Simulation summary

GGA-PBEsol predicts that the PdAu2Zn6(100) surface (C2/m) (film thickness 12.5 Å) has a density of states within about 0.2 eV of the Fermi level of 0.331 states/eV per atom. HISS gives the (001) surface of ScTiNi (Pnma) (14.7 Å film) a density of states within about 0.2 eV of the Fermi level of 0.487 states/eV per atom. HSE predicts that a (001) film of MgScNi (thickness t ≈ 8 Å (ordered-cell indices), Cd substitution at the outermost Mg sites) has a density of states within about 0.2 eV of the Fermi level of 0.649 states/eV per atom. r²SCAN gives the HfFeRhAl(110) surface (F-43m) (film thickness 8.6 Å) a density of states within about 0.2 eV of the Fermi level of 0.450 states/eV per atom, a spin polarisation near the Fermi level of -15.32 % and a largest spin moment on one atom of 2.270 μB. HSE predicts that the InSn(110) surface (I41/amd) (film thickness 6.9 Å) has a density of states within about 0.2 eV of the Fermi level of 0.349 states/eV per atom. r2SCAN+SOC gives the Hf2CuGe2(001) surface (C2/m) (film thickness 8.6 Å) a density of states within about 0.2 eV of the Fermi level of 0.617 states/eV per atom. r2SCAN+SOC predicts that La3Zn2Al (P4/mmm) has a density of states within about 0.2 eV of the Fermi level of 1.004 states/eV per atom. r²SCAN predicts that the (10-10) surface of La3Pd2CuAl3 (P-62m) (12.5 Å film) has a density of states within about 0.2 eV of the Fermi level of 0.650 states/eV per atom. LDA predicts that L12 YPd3 has a density of states within about 0.2 eV of the Fermi level of 0.552 states/eV per atom and a mean Fermi velocity of 4.171 10⁵ m/s. r²SCAN gives ScPd4Ga2Al (R-3m) a density of states within about 0.2 eV of the Fermi level of 0.397 states/eV per atom. HSE predicts that the (010) surface of NbRu4CuAl4 (Amm2) (8.4 Å film) has a density of states within about 0.2 eV of the Fermi level of 0.330 states/eV per atom. GGA-PBEsol gives a (110) film of YAuCuIn (~10 Å thick) (remark: doubtful) a density of states within about 0.2 eV of the Fermi level of 0.533 states/eV per atom. r²SCAN gives the Zr5GaSn2(100) surface (I4/mcm) (film thickness 11.1 Å) a density of states within about 0.2 eV of the Fermi level of 1.014 states/eV per atom. GGA-PBEsol predicts that a (11-20) film of PdNi (~8 Å thick, outermost Pd replaced by Ru) has a density of states within about 0.2 eV of the Fermi level of 1.646 states/eV per atom, a spin polarisation near the Fermi level of -38.72 % and a largest spin moment on one atom of 1.023 μB. LDA gives Y2Ni6B (Fm-3m) (remark: doubtful: the average over energy may be far from the value at the Fermi level itself, and can even change the other way) a density of states within about 0.2 eV of the Fermi level of 0.692 states/eV per atom. LDA predicts that a (10-10) film of VIrGa (about 12 Å thick (on the ordered crystal's own axes), with In for the outermost Ga) has a density of states within about 0.2 eV of the Fermi level of 0.855 states/eV per atom. mBEEF predicts that the V4Ru4Ni5(100) surface (I4/m) (film thickness 13.8 Å) has a density of states within about 0.2 eV of the Fermi level of 0.879 states/eV per atom. r2SCAN+rVV10 predicts that the (100) surface of Ti2Co2Cu (P4/mbm) (13.3 Å film) has a density of states within about 0.2 eV of the Fermi level of 0.794 states/eV per atom. HSE gives the (100) surface of Co4Zn (I4/m) (8.3 Å film) (remark: doubtful: the cells may be in different spin or electronic states, so their differences needn't come from the stated change) a density of states within about 0.2 eV of the Fermi level of 0.167 states/eV per atom, a spin polarisation near the Fermi level of 43.77 % and a largest spin moment on one atom of 2.362 μB. vdW-DF-cx gives the Sc4AgCu(110) surface (P4/mmm) (film thickness 9.1 Å) a density of states within about 0.2 eV of the Fermi level of 1.280 states/eV per atom and a largest spin moment on one atom of 0.001 μB. GGA-PBEsol predicts that the Hf2TiNbN4(100) surface (I-4m2) (film thickness 11.0 Å) has a density of states within about 0.2 eV of the Fermi level of 0.387 states/eV per atom. LDA gives the Sr3PdCu(100) surface (P21/m) (film thickness 14.1 Å) a density of states within about 0.2 eV of the Fermi level of 0.470 states/eV per atom. r2SCAN+SOC predicts that LaRhSi2 (P21/m) has a density of states within about 0.2 eV of the Fermi level of 0.612 states/eV per atom. LDA predicts that CoGa2Al6 (Immm) has a density of states within about 0.2 eV of the Fermi level of 0.265 states/eV per atom. GGA-PBEsol predicts that the (10-10) surface of Hf6ZrTi2 (P6/mmm) (12.6 Å film) has a density of states within about 0.2 eV of the Fermi level of 1.314 states/eV per atom. GGA-PBEsol predicts that the BaSr(110) surface (I41/amd) (film thickness 10.1 Å) has a density of states within about 0.2 eV of the Fermi level of 1.251 states/eV per atom. BLYP predicts that the V3Zn3Al(0001) surface (P63/m) (film thickness 10.9 Å) has a density of states within about 0.2 eV of the Fermi level of 0.798 states/eV per atom. r2SCAN+rVV10 predicts that the IrAl3(0001) surface (P63/mmc) (film thickness 15.5 Å) has a density of states within about 0.2 eV of the Fermi level of 0.420 states/eV per atom. r²SCAN predicts that the EuC2(100) surface (I4/mmm) (film thickness 5.7 Å) has a density of states within about 0.2 eV of the Fermi level of 0.832 states/eV per atom, a spin polarisation near the Fermi level of 83.43 % and a largest spin moment on one atom of 6.780 μB. r2SCAN+rVV10 predicts that the CoNi2Te2(010) surface (Ibam) (film thickness 15.5 Å) has a density of states within about 0.2 eV of the Fermi level of 0.673 states/eV per atom. r²SCAN gives the AgAl3(100) surface (Pmmn) (film thickness 8.7 Å) a density of states within about 0.2 eV of the Fermi level of 0.359 states/eV per atom. r²SCAN gives the U2CrN3(010) surface (Immm) (film thickness 3.7 Å) a density of states within about 0.2 eV of the Fermi level of 0.549 states/eV per atom, a spin polarisation near the Fermi level of 92.01 % and a largest spin moment on one atom of 3.270 μB.